Calculated properties

Q: What does r2SCAN+rVV10 give for the reaction O-H* + Zr(NMe2)4 → O-Zr(NMe2)3* + HNMe2 (first ligand exchange) on hydroxylated m-HfO₂(1̄11) (2.3 terminal OH, 2.3 bridging OH and 2.3 H₂O per nm²) (1.31 nm² supercell) (remark: not checked against measurements; other bonds change too)?
A: The adsorption energy before reaction (negative if bound) is -1.65 eV, the reaction energy (from the separated reactants to the separated products) is -2.00 eV and the reaction energy (from the separated reactants to the adsorbed products, before desorption) is -1.88 eV.

Task: estimate the HSE06-D3(BJ)//r2SCAN+rVV10 result for the etch step (*N)2(*NH)Si(CF3) + H2O(g) → (*N)2(*NH)Si(OH) + CHF3(g) (H2O replacing CF3) on NH₂/NH-terminated β-Si₃N₄(0001) (6.0 NH₂/nm², 6.0 NH/nm²) (cell area 1.50 nm²) (remark: not checked against measurements).
Answer: adsorption energy before reaction (negative if bound) -0.47 eV and reaction energy (from the separated reactants to the separated products) -1.56 eV

Q: What does HSE06-D3(BJ)//r2SCAN+rVV10 give for the etch step (*O)SiF3 + Cl2(g) → *OCl + SiClF3(g) (Cl2 breaking the last Si-O back bond; once the site has reacted with 2 HF) on α-cristobalite SiO2(101) with 4.9 NH2 per nm² (1.63 nm² cell) (remark: not checked against measurements; the surface is metastable, as it has a lower form)?
A: The adsorption energy before reaction (negative if bound) is -0.40 eV, the reaction energy (from the separated reactants to the separated products) is 1.56 eV, the reaction energy (from the separated reactants to the adsorbed products, before desorption) is 1.24 eV and the desorption energy of the gaseous product is 0.32 eV.

Task: estimate the rev-vdW-DF2//r2SCAN+rVV10 result for the etch step HBr(g) → Br (held as an anion, near the surface but with no covalent bond to it) + H (on 1 O) (HBr splitting its H-Br bond, starting over Ta and O) on amorphous Ta2O5 with 4.7 OH per nm² (1.27 nm² cell) (remark: not checked against measurements; one patch of a glass that a learned potential made; the surface is metastable, as it has a lower form).
Answer: adsorption energy before reaction (negative if bound) -0.40 eV and reaction energy (from the separated reactants to the product) -0.91 eV

Task: estimate the HSE06-D3(BJ)//r2SCAN+rVV10 result for the reaction Te(C2H5)2(g) → TeC2H5* + C2H5* (dissociative adsorption; TeC2H5 goes to the In atom and C2H5 to the As atom) at two bonded surface atoms (bare In and bare As) on clean InAs(110) (1.57 nm² cell) (remark: not checked against measurements).
Answer: adsorption energy before reaction (negative if bound) -1.62 eV and reaction energy (from the separated reactants to the product) -1.85 eV

Task: estimate the HSE06-D3(BJ)//r2SCAN+rVV10 result for the reaction H2O(g) → OH* + H* (dissociative adsorption; OH goes to the Ga atom and H to the As atom) at two bonded surface atoms (bare Ga and bare As) on clean GaAs(110) surface (1.35 nm² supercell) (remark: not checked against measurements).
Answer: adsorption energy before reaction (negative if bound) -0.92 eV, reaction energy (from the separated reactants to the product) 0.06 eV and reaction energy (from the separated reactants to the product, at the best site found) -0.45 eV

Task: estimate the RPBE//r2SCAN+rVV10 result for the ligand transfer F* + PCl3 → Cl* + PFCl2, which hands Cl to a top Zn atom (originally bonded to 4 F and 1 O) on fluorinated ZnO(101̄0) in the wurtzite structure, 11.9×10¹⁴ F/cm² (1.34 nm² supercell) (remark: not checked against measurements; the surface is metastable, as it has a lower form).
Answer: adsorption energy before reaction (negative if bound) 0.61 eV, reaction energy (from the separated reactants to the adsorbed products, before desorption) 1.06 eV and reaction energy (from the separated reactants to the separated products, in the surface's lowest form found) -0.60 eV

Task: estimate the rev-vdW-DF2//r2SCAN+rVV10 result for the etch step (*Si)3SiCl + Br(g) → (*Si)2SiBrCl + *Si• (Br• breaking the Si-Si back bond) on Si(111), with one Cl on each top Si atom (1.15 nm² cell) (remark: not checked against measurements; without the halogen atom's spin-orbit coupling).
Answer: adsorption energy before reaction (negative if bound) -0.30 eV and reaction energy (from the separated reactants to the product) 0.29 eV

Q: What does r2SCAN+rVV10 give for the ligand transfer F* + GaCl3 → Cl* + GaFCl2, which hands Cl to a top Zr atom (originally bonded to 6 F) on ZrF₄(1̄11) in the β phase (1.80 nm² supercell) (remark: not checked against measurements)?
A: The adsorption energy before reaction (negative if bound) is -1.18 eV, the reaction energy (from the separated reactants to the separated products) is 0.62 eV, the reaction energy (from the separated reactants to the adsorbed products, before desorption) is -0.67 eV and the desorption energy of the gaseous product is 1.29 eV.

Q: What does HSE06-D3(BJ)//r2SCAN+rVV10 with a CCSD(T) cluster correction give for the etch step (*Ge)(*Si)Ge(OH)2 + H2O(g) → (*Ge)Ge(OH)3 + *SiH (H2O breaking the Ge-Si back bond; once the site has reacted with 1 H2O) on H/Si₀.₅Ge₀.₅(100)-(2×1) at a coverage of one H on each dimer atom (reactive Ge, pre-reaction bond lengths O 1.79, O 1.80, Si 2.40, Ge 2.44 Å, 2.40 Å bond broken, 1.22 nm² supercell) (remark: not checked against measurements; one random arrangement of the alloy)?
A: The adsorption energy before reaction (negative if bound) is -0.44 eV and the reaction energy (from the separated reactants to the product) is 0.03 eV.

Q: What does HSE06-D3(BJ)//r2SCAN+rVV10 with a ωB97M-V cluster correction give for the etch step (*Ge)GeF3 + H(g) → *Ge• + GeHF3(g) (H• breaking the last Ge-Ge back bond; once the site has reacted with 2 F2) on Ge(110) covered by 1 ML F (one per top Ge atom) (1.36 nm² supercell) (remark: not checked against measurements)?
A: The adsorption energy before reaction (negative if bound) is 0.02 eV.

Q: What does RPBE//r2SCAN+rVV10 give for the reaction AsH3(g) → AsH2* + H* (dissociative adsorption; AsH2 goes to the Ga atom and H to the Bi atom) at two bonded surface atoms (bare Ga and bare Bi) on clean GaAs(110) surface (1.35 nm² supercell) (remark: not checked against measurements)?
A: The adsorption energy before reaction (negative if bound) is 0.00 eV and the reaction energy (from the separated reactants to the product) is 0.51 eV.

Task: estimate the RPBE//r2SCAN+rVV10 result for the reaction GaCl3(g) + H* → GaCl2* + HCl(g) (exchange with a surface group; the two bonds swap partners) at a surface Sn atom next to Ge on H-covered Ge(001)-2×1 (2.56 nm² cell) (remark: not checked against measurements).
Answer: adsorption energy before reaction (negative if bound) 0.00 eV, reaction energy (from the separated reactants to the separated products) 0.05 eV, reaction energy (from the separated reactants to the adsorbed products, before desorption) 0.11 eV and desorption energy of the gaseous product -0.06 eV

Q: What does rev-vdW-DF2//r2SCAN+rVV10 give for the etch step CF3I(g) → CF3 (on 1 O and 1 Ti) + I (on 1 Ti) (CF3I breaking its C-I bond) on clean (101) surface of TiO₂ (anatase, I4_1/amd) (cell area 1.16 nm²) (remark: not checked against measurements)?
A: The adsorption energy before reaction (negative if bound) is -0.46 eV and the reaction energy (from the separated reactants to the product) is -1.09 eV.

Task: estimate the r2SCAN+rVV10 result for the reaction Al(CH3)3(g) → Al(CH3)2* + CH3* (dissociative adsorption; Al(CH3)2 goes to the C atom and CH3 to the Si atom) at an atom of a step's edge and a top atom bonded to it (bare C and bare Si) on otherwise H-passivated 4H-SiC(0001) surface with bilayer-high steps (2.62 nm² supercell) (remark: not checked against measurements).
Answer: adsorption energy before reaction (negative if bound) -0.45 eV

Task: estimate the RPBE//r2SCAN+rVV10 result for the reaction CCl4(g) → CCl3* + Cl* (dissociative adsorption; CCl3 goes to the P atom and Cl to the In atom) at the two atoms of one dimer (bare In and bare P) on adsorbate-free InP(001) in the 2×4 mixed-dimer structure (2.77 nm² supercell) (remark: not checked against measurements).
Answer: adsorption energy before reaction (negative if bound) 0.12 eV and reaction energy (from the separated reactants to the product) -1.46 eV